Calculated properties

orthorhombic Ag2Mg5 (Ibam) by r2SCAN -> energy of formation -0.11 eV/atom